DFT results

Crystal; Symmetry; Method; Result
Rb2Nd2NpS6; C2/m; r2SCAN+rVV10; "n-type DOS effective mass 6.2 mₑ; effective density of states in the conduction band at room temperature 3.8e+20 per cm³; energy offset of the next same-spin conduction band 0.01 eV; valence-band hole effective mass 9.7 mₑ; density of states effective mass of holes 11 mₑ; VB effective density of states at room temperature 9e+20 per cm³"
GaKSi; P-6m2, no. 187; r2SCAN; "n-type DOS effective mass 1.4 mₑ; effective density of states in the conduction band at room temperature 4.3e+19 per cm³; energy of the next conduction band above the lowest one 1.53 eV; valence-band hole effective mass 0.37 mₑ; density of states effective mass of holes 1.3 mₑ; VB effective density of states at room temperature 3.8e+19 per cm³"
SnIr2Ta2Si; Pm, no. 6; r2SCAN; "n-type DOS effective mass 0.59 mₑ; effective density of states in the conduction band at room temperature 1.2e+19 per cm³; energy of the next conduction band above the lowest one 0.00 eV; valence-band hole effective mass 0.85 mₑ; density of states effective mass of holes 1.5 mₑ; VB effective density of states at room temperature 4.7e+19 per cm³"
Rb3Lu(PO4)2; P-3m1; r2SCAN; "n-type DOS effective mass 0.46 mₑ; effective density of states in the conduction band at room temperature 7.7e+18 per cm³; energy of the next conduction band above the lowest one 0.77 eV; valence-band hole effective mass 5.4 mₑ; density of states effective mass of holes 10 mₑ; VB effective density of states at room temperature 8e+20 per cm³"
NbLi5O5; C2/c, no. 15; r2SCAN; "n-type DOS effective mass 0.99 mₑ; effective density of states in the conduction band at room temperature 2.5e+19 per cm³; energy of the next conduction band above the lowest one 0.15 eV; valence-band hole effective mass 3.6 mₑ; density of states effective mass of holes 10 mₑ; VB effective density of states at room temperature 8.4e+20 per cm³"
D03-type AlV3; -; r2SCAN; "n-type DOS effective mass 2.5 mₑ; effective density of states in the conduction band at room temperature 1e+20 per cm³; energy offset of the next same-spin conduction band 0.67 eV; valence-band hole effective mass 0.71 mₑ; density of states effective mass of holes 4.2 mₑ; VB effective density of states at room temperature 2.2e+20 per cm³"
AgK2PS4; P-1, no. 2; r2SCAN+rVV10; "n-type DOS effective mass 2.1 mₑ; effective density of states in the conduction band at room temperature 7.4e+19 per cm³; energy of the next conduction band above the lowest one 0.15 eV; valence-band hole effective mass 1.6 mₑ; density of states effective mass of holes 2.2 mₑ; VB effective density of states at room temperature 8.3e+19 per cm³"
C2H6KO6P; P21/c; r2SCAN+rVV10; "n-type DOS effective mass 13 mₑ; effective density of states in the conduction band at room temperature 1.1e+21 per cm³; energy of the next conduction band above the lowest one 0.00 eV; valence-band hole effective mass 19 mₑ; density of states effective mass of holes 14 mₑ; VB effective density of states at room temperature 1.3e+21 per cm³"
CrGeVO6; P42nm, no. 102; r2SCAN+U; "n-type DOS effective mass 9.5 mₑ; effective density of states in the conduction band at room temperature 7.3e+20 per cm³; energy offset of the next same-spin conduction band 0.00 eV; valence-band hole effective mass 5.0 mₑ; density of states effective mass of holes 7.6 mₑ; VB effective density of states at room temperature 5.2e+20 per cm³"
Na2TlLaBr6; R3; r2SCAN+rVV10; "n-type DOS effective mass 42 mₑ; effective density of states in the conduction band at room temperature 6.9e+21 per cm³; energy of the next conduction band above the lowest one 0.02 eV; valence-band hole effective mass 4.1 mₑ; density of states effective mass of holes 6.4 mₑ; VB effective density of states at room temperature 4e+20 per cm³"
C5H8N12O5; P-1, no. 2; r2SCAN+rVV10; "n-type DOS effective mass 14 mₑ; effective density of states in the conduction band at room temperature 1.4e+21 per cm³; energy of the next conduction band above the lowest one 0.00 eV; density of states effective mass of holes 15 mₑ; VB effective density of states at room temperature 1.4e+21 per cm³; energy separation between the two highest valence bands 0.11 eV"
NdBrF2; R-3m, no. 166; r2SCAN+rVV10; "n-type DOS effective mass 1.9 mₑ; effective density of states in the conduction band at room temperature 6.5e+19 per cm³; energy of the next conduction band above the lowest one 0.19 eV; valence-band hole effective mass 2.8 mₑ; density of states effective mass of holes 5.4 mₑ; VB effective density of states at room temperature 3.2e+20 per cm³"
Sc2PbK2O6; C2/m, no. 12; r2SCAN; "n-type DOS effective mass 0.83 mₑ; effective density of states in the conduction band at room temperature 1.9e+19 per cm³; energy of the next conduction band above the lowest one 2.49 eV; valence-band hole effective mass 4.7 mₑ; density of states effective mass of holes 13 mₑ; VB effective density of states at room temperature 1.2e+21 per cm³"
OsPbBr6; C2/c, no. 15; r2SCAN+rVV10; "n-type DOS effective mass 7.0 mₑ; effective density of states in the conduction band at room temperature 4.6e+20 per cm³; energy offset of the next same-spin conduction band 0.00 eV; valence-band hole effective mass 5.6 mₑ; density of states effective mass of holes 5.1 mₑ; VB effective density of states at room temperature 2.9e+20 per cm³"
In2SnTe4; I-4; r2SCAN+rVV10; "n-type DOS effective mass 0.31 mₑ; effective density of states in the conduction band at room temperature 4.4e+18 per cm³; energy of the next conduction band above the lowest one 1.23 eV; valence-band hole effective mass 0.47 mₑ; density of states effective mass of holes 2.2 mₑ; VB effective density of states at room temperature 8.3e+19 per cm³"
Tl2HgCl2F2; I4/mmm; r2SCAN+rVV10; "n-type DOS effective mass 0.56 mₑ; effective density of states in the conduction band at room temperature 1.1e+19 per cm³; energy of the next conduction band above the lowest one 3.31 eV; valence-band hole effective mass 1.5 mₑ; density of states effective mass of holes 4.5 mₑ; VB effective density of states at room temperature 2.4e+20 per cm³"
CuDy2SrO5; Pnma, no. 62; r2SCAN; "n-type DOS effective mass 12 mₑ; effective density of states in the conduction band at room temperature 1.1e+21 per cm³; energy offset of the next same-spin conduction band 0.00 eV; valence-band hole effective mass 14 mₑ; density of states effective mass of holes 14 mₑ; VB effective density of states at room temperature 1.4e+21 per cm³"
ZrPr3Rb3S8; R-3m, no. 166; r2SCAN+rVV10; "n-type DOS effective mass 0.72 mₑ; effective density of states in the conduction band at room temperature 1.5e+19 per cm³; energy of the next conduction band above the lowest one 0.31 eV; valence-band hole effective mass 0.99 mₑ; density of states effective mass of holes 2.1 mₑ; VB effective density of states at room temperature 7.9e+19 per cm³"
PuNa2F8; I4/mmm, no. 139; r2SCAN; "n-type DOS effective mass 15 mₑ; effective density of states in the conduction band at room temperature 1.4e+21 per cm³; energy offset of the next same-spin conduction band 0.28 eV; exchange splitting between the conduction band minima of the two spin channels 1.47 eV; valence-band hole effective mass 25 mₑ; density of states effective mass of holes 17 mₑ"
AuAg3S2; R32, no. 155; r2SCAN; "n-type DOS effective mass 1.3 mₑ; effective density of states in the conduction band at room temperature 3.7e+19 per cm³; energy of the next conduction band above the lowest one 0.36 eV; valence-band hole effective mass 0.90 mₑ; density of states effective mass of holes 1.6 mₑ; VB effective density of states at room temperature 4.9e+19 per cm³"
Sr3Se2S; P-3m1, no. 164; r2SCAN+rVV10; "n-type DOS effective mass 0.99 mₑ; effective density of states in the conduction band at room temperature 2.5e+19 per cm³; energy of the next conduction band above the lowest one 1.61 eV; valence-band hole effective mass 0.88 mₑ; density of states effective mass of holes 1.4 mₑ; VB effective density of states at room temperature 4.2e+19 per cm³"
SnCaSe2; R-3m, no. 166; r2SCAN+rVV10; "n-type DOS effective mass 0.27 mₑ; effective density of states in the conduction band at room temperature 3.6e+18 per cm³; energy of the next conduction band above the lowest one 0.93 eV; valence-band hole effective mass 0.30 mₑ; density of states effective mass of holes 0.28 mₑ; VB effective density of states at room temperature 3.8e+18 per cm³"
MnCs2Br5; P4/mmm, no. 123; r2SCAN+U+rVV10; "n-type DOS effective mass 9.7 mₑ; effective density of states in the conduction band at room temperature 7.6e+20 per cm³; energy offset of the next same-spin conduction band 2.73 eV; valence-band hole effective mass 1.2 mₑ; density of states effective mass of holes 2.7 mₑ; VB effective density of states at room temperature 1.1e+20 per cm³"
NaBiC2O6; C2/c, no. 15; r2SCAN; "n-type DOS effective mass 3.1 mₑ; effective density of states in the conduction band at room temperature 1.4e+20 per cm³; energy of the next conduction band above the lowest one 0.16 eV; valence-band hole effective mass 4.2 mₑ; density of states effective mass of holes 7.0 mₑ; VB effective density of states at room temperature 4.6e+20 per cm³"
LaPO4; Cmcm; r2SCAN; "n-type DOS effective mass 26 mₑ; effective density of states in the conduction band at room temperature 3.3e+21 per cm³; energy of the next conduction band above the lowest one 0.00 eV; valence-band hole effective mass 3.4 mₑ; density of states effective mass of holes 5.2 mₑ; VB effective density of states at room temperature 2.9e+20 per cm³"
platinum tetrafluoride; Fdd2, no. 43; r2SCAN; "n-type DOS effective mass 11 mₑ; effective density of states in the conduction band at room temperature 9.6e+20 per cm³; energy of the next conduction band above the lowest one 0.41 eV; valence-band hole effective mass 12 mₑ; density of states effective mass of holes 16 mₑ; VB effective density of states at room temperature 1.5e+21 per cm³"
Cr3SbP6O24; P1, no. 1; r2SCAN+U; "n-type DOS effective mass 9.3 mₑ; effective density of states in the conduction band at room temperature 7.1e+20 per cm³; energy offset of the next same-spin conduction band 0.00 eV; exchange splitting between the conduction band minima of the two spin channels 2.06 eV; valence-band hole effective mass 7.1 mₑ; density of states effective mass of holes 6.6 mₑ"
Ta2TiZnBa4O12; I41/amd, no. 141; r2SCAN; "n-type DOS effective mass 4.1 mₑ; effective density of states in the conduction band at room temperature 2.1e+20 per cm³; energy of the next conduction band above the lowest one 0.00 eV; valence-band hole effective mass 0.80 mₑ; density of states effective mass of holes 3.1 mₑ; VB effective density of states at room temperature 1.3e+20 per cm³"
trichlorosulfonium hexachloroantimonate; C2/m, no. 12; r2SCAN+rVV10; "n-type DOS effective mass 0.80 mₑ; effective density of states in the conduction band at room temperature 1.8e+19 per cm³; energy of the next conduction band above the lowest one 0.37 eV; valence-band hole effective mass 4.5 mₑ; density of states effective mass of holes 5.4 mₑ; VB effective density of states at room temperature 3.1e+20 per cm³"
Ir2CuBa4O9; P1, no. 1; r2SCAN; "n-type DOS effective mass 7.9 mₑ; effective density of states in the conduction band at room temperature 5.6e+20 per cm³; energy offset of the next same-spin conduction band 0.00 eV; valence-band hole effective mass 12 mₑ; density of states effective mass of holes 7.1 mₑ; VB effective density of states at room temperature 4.7e+20 per cm³"
CaSF; Cmce, no. 64; r2SCAN; "n-type DOS effective mass 9.1 mₑ; effective density of states in the conduction band at room temperature 6.9e+20 per cm³; energy of the next conduction band above the lowest one 0.00 eV; valence-band hole effective mass 0.64 mₑ; density of states effective mass of holes 1.5 mₑ; VB effective density of states at room temperature 4.7e+19 per cm³"
Eu2CaI6; P-31m, no. 162; r2SCAN+rVV10; "n-type DOS effective mass 1.0 mₑ; effective density of states in the conduction band at room temperature 2.6e+19 per cm³; energy offset of the next same-spin conduction band 0.22 eV; exchange splitting between the conduction band minima of the two spin channels 0.40 eV; density of states effective mass of holes 27 mₑ; VB effective density of states at room temperature 3.6e+21 per cm³"